Simulation summary

Within r2SCAN with HSE06 band edges, substitutional iron on the aluminum site in ordered In0.5Al0.5P (space group P-4m2) (remark: this method missed its lab check on levels) is found to have a no-phonon line energy for electron trapping by the defect in charge state 0 of 1.15 eV, a relaxation energy for electron capture in charge state 0 of 0.14 eV, an average phonon energy ⟨ħω⟩ for electron trapping at a defect of charge 0 of 35 meV, a lower limit of the Huang-Rhys parameter for electron capture at q = 0 of 4.1, a classical barrier for nonradiative electron capture in the 0 charge state of 1.77 eV and a PL FWHM (300 K, electron capture, initial charge 0) of 0.22 eV.
Within DD-r2SCAN, substitutional fluorine on the oxygen site next to a vacancy on the gallium sublattice in beta-gallium oxide (Ga site with 4 O neighbours at a mean 1.84 Å and O site with 3 Ga neighbours at a mean 1.91 Å, magnetic moment 3 μ_B at q = +1 and 2 μ_B at q = 0, metastable configuration at q = 0) (remark: the spin is unsure; from an extrapolated curve; such barriers missed their lab check, and real ones can be far lower) is found to have a classical barrier for electron capture at charge state +1 (configuration-coordinate diagram) of 0.80 eV.
The reaction In-O-H* + SiMe3(NMe2) → In-O-SiMe3* + HNMe2 (next cycle's ligand exchange; following O-H* + InMe3 → O-InMe2* + CH4 and then O-InMe2* + H2O → O-InMe(OH)* + CH4 and then O-InMe(OH)* + H2O → O-In(OH)2* + CH4; the grafted In is bonded to one O and one OH of the surface) on (101) surface of α-cristobalite SiO2 with 4.9 Q³ silanols per nm² (simulation box cross-sectional area: 1.63 nm2) was studied in r2SCAN+rVV10 (remark: not checked against measurements; the starting surface has a lower form), where its reactant adsorption energy (negative if bound) equals -0.91 eV, its E_rxn (non-interacting reactants to non-interacting products) equals -0.80 eV, its energy of the separated products relative to the separated reactants for the best site identified equals -0.93 eV, its energy of reaction with all products still adsorbed, relative to the isolated reactants equals -1.67 eV and its E_des of the gas-phase product equals 0.87 eV.
Substitutional magnesium on the aluminum site next to substitutional zinc on the aluminum site in alpha-alumina (space group R-3c) (lowest formation energy configuration for each q) was studied in DFT-r2SCAN (remark: the supercell may bias an open shell's anisotropy; not checked against measurements), where its biaxial strain coefficient of the formation energy ((001) plane, tensile strain positive) in charge state +1, Fermi energy at the valence-band maximum equals -143 meV/%, its strain sensitivity of the defect formation energy under [100] uniaxial tensile stress, signed minimum over orientations (q = +1, Fermi level at VBM) equals -61 meV/% and its formation energy change per unit tensile strain under [100] uniaxial stress, highest value over orientations, q = +1, E_F at the valence band maximum equals -33 meV/%.
Vacancy-mediated migration of potassium in molybdenum disilicide (MoSi2) (space group I4/mmm) (Si-site substitutional–vacancy pair, vacancy also on the Si site) was studied in RPBE on r2SCAN geometries (remark: the same calculation in r2SCAN missed its lab check; may not be converged with the cell's size), where its Q at fixed vacancy concentration equals 0.26 eV.
Within harmonic transition-state theory on RPBE//rev-vdW-DF2, the reaction H2* → 2 H* on Si-terminated MnP-type RhSi(011) (axes b < a < c) precovered with 8.8 Cl per nm² (slab area 1.58 × 10⁻¹⁴ cm² per cell) (remark: the reactant is unbound in this method, so this means little) is found to have a log₁₀ of the forward rate constant k_f (s⁻¹) at 200 °C of 12.6, a log₁₀ of the forward rate constant k_f (s⁻¹) at 300 °C of 12.6 and a log₁₀ of the forward rate constant k_f (s⁻¹) at 400 °C of 12.7.
Within PBE0-D3(BJ) on r2SCAN+rVV10 geometries, the reaction Si-H + H2 → Si-H + H2 of one molecule with one Si-H bond in Si52N56H16 model of Si-rich a-SiN:H with 13% hydrogen content (typical bond, 1.46 Å, Si bonded to 1 H, 2 N, 1 Si, leaving H bonded to 1 Si) (remark: not checked against measurements; the glass is a bond-switching model) is found to have an insertion energy of the intact molecule from the gas phase to a site beside the bond in the empty glass of -0.04 eV.
Within DFT-r2SCAN, substitutional platinum on the aluminum site in ordered Sc0.125Al0.875N (space group Cm) (alloy with ordered site occupancy, 2a crystallographic site with 4 adjacent nitrogen atoms, 1.91 Å away on average) (remark: the spin is unsure) is found to have a local magnetic moment on the Pt atom in charge state 0, within its PAW sphere of 0.41 μB and a local magnetic moment on the Pt atom in charge state -2, within its PAW sphere of 0.43 μB.
Within DFT-HSE06, substitutional zinc on the yttrium site next to a vacancy on the yttrium sublattice in C-type yttrium oxide (at the global minimum of its migration energy profile) (remark: the pair may not be bound; a rival form or path lies close; not checked against measurements) is found to have an algebraically smallest eigenvalue of P_ij, the elastic dipole tensor, in the -4 charge state with E_F at the valence-band edge (positive if the crystal expands) of 8.0 eV, an intermediate principal value of the elastic dipole tensor (positive = expansive) for charge state -4, Fermi level at the VBM of 12.0 eV and a maximum eigenvalue of the elastic dipole tensor P_ij for q = -4 and E_F = E_VBM (positive = expansive) of 19.5 eV.
An F atom (bonded to 2 Hf of the surface) of the adsorbed product of the step WF6 → WF5* + F* on bare monoclinic-phase HfO2 (-111) substrate (adsorbed at an areal density of 0.76/nm²) was studied in HSE06 ΔSCF on r2SCAN+rVV10 geometries (remark: not checked against measurements; the product may have lower forms), where its F 1s core-level shift (CLS) from the line of F bound to W in gas-phase WF6 equals -4.16 eV.
Within RPBE on r2SCAN geometries, vacancy-mediated migration of vanadium in nickel monoaluminide (NiAl) (space group Pm-3m) (Ni-site substitutional–vacancy pair, vacancy also on the Ni site) (remark: not checked against measurements) is found to have an impurity–vacancy binding energy (positive if attractive) of 0.11 eV.
The band of the bend of SiH bonded to two C and Si (the lower in wavenumber of 2 such; one mode per cell) beside the reacting site before the step C2H2(g) → C2H2* (at the two atoms of one dimer (bare Si and bare Si)) on 2×1-reconstructed 3C-SiC(001) surface, otherwise covered by H (computational cell 1.5 nm² in area) was studied in DFT-PBEsol (remark: not checked against measurements; less sure, as it couples to atoms that were held; rough, from few k-points), where its IR intensity per cell summed over both in-plane directions equals 330 km/mol.
A Zn atom (neighbours O at 1.96, 1.97 and 2.15 Å; H at 1.65 Å; nearest metal Zn at 2.80 Å; 1.65 Å from the defect) at an O vacancy holding one H (charge -1; as H on metal; the missing O was bonded to 4 Zn; nearest metals Zn at 1.6 Å, Zn at 1.8 Å, Zn at 2.1 Å, Zn at 2.3 Å and Zn at 3.1 Å) in a-GaZnO (Ga:Zn = 1:5) was studied in LAK ΔSCF on r2SCAN geometries (remark: not checked against measurements; a learned potential made the glass; it may ionize in a larger cell; metals trap two of the electrons, and in HSE06 such forms are almost never as stable as charge +1; without the cell's charged background, about 0.2 eV higher per unit of positive charge), where its zinc 2p core-level binding energy minus its mean value in the film without defects equals 0.30 eV.
substitutionally N-doped HfS2 (P-3m1, 1.04% of S sites, 3.1×10²⁰ cm⁻³) (ordered uncharged dopants in a bulk layered crystal, r2SCAN+rVV10-optimized lattice of the undoped material, spin-orbit effects ignored) was studied in r2SCAN on r2SCAN+rVV10 geometries (remark: not checked against measurements), where its Fermi level depth below the valence band maximum (undoped host, rigid-band approximation, same hole concentration) equals 0.061 eV and its rigid-band density of states at the Fermi level of the undoped host at the same hole concentration equals 4.7e+21 per eV per cm³.
Within DD-PBE0 on HSE06 geometries, C on O's site next to Mg on Zr's site in monoclinic ZrO2 (space group P21/c) (charge 0, spin 1, on the O site with 3 Zr at a mean 2.09 Å, about C1 symmetry) (remark: such values missed their lab check; not corrected for spin contamination; values under 150 MHz may be the supercell's) is found to have a D_SS of 15615 MHz and a magnitude of the transverse zero-field splitting from dipolar spin-spin coupling alone of 126 MHz.
A surface Al atom (bonded to 6 Ru and 4 Al, and to 2 C of the adsorbate; 0.2 Å below the adsorbate-free surface's top heavy atom) beside intact adsorbed (benzene)(1,3-cyclohexadiene)ruthenium on clean RuAl(110) slab (adsorbed at an areal density of 1.00/nm²) was studied in PBEsol ΔSCF on r2SCAN+rVV10 geometries (remark: its lab check passed, but had no case like this; partly dissociated, with a bond stretched by over 18%; its calibration, in a metal, may not carry over; at best metastable, as a reacted form is lower), where its E_B(Al 2p3/2) (E_F = 0, calibrated to one experimental line) equals 72.07 eV.